compound & system & theory & remark & result \\
\hline
amorphous SiO2 surface with OH at an areal density of 4.1 nm⁻² & Si atom (in C2H6ClSi; bonded to 2 C and Cl, and to O of the surface) of the adsorbed product of the step O-H* + SiMe3Cl → O-SiMe2Cl* + CH4, coverage 0.69 per nm² & r2SCAN+rVV10 & one small patch, and a learned potential made the glass; the surface is metastable, as it has a lower form; the product may have lower forms & r(Si-C) 1.84 Å; r(Si-Cl) 2.10 Å; distance from adsorbate Si to the bonded surface O atom 1.63 Å; z − z(top heavy atom of the adsorbate-free surface) 0.5 Å \\
bare RuAl(110) & Si atom (in C2H6Si; bonded to 2 C, and to 2 Ru of the surface) of reacted SiHMe3 (split into C2H6Si (on Ru), H (on Ru) and CH3 (on Ru)), coverage 1.00 per nm² & r2SCAN+rVV10 & other products may be lower & r(Si-C) 1.89 Å; minimum adsorbate–substrate bond length d(Si–Ru) 2.40 Å; maximum Si–Ru bond distance to the substrate 2.43 Å; z − z(top heavy atom of the adsorbate-free surface) 2.1 Å \\